Calculated properties

Q: What does PET-MAD-S 1.6 (machine-learned potential) give for GeSi<sub>2</sub> [P3m1]?
A: The average volume per atom is 21.0 Å^3/atom.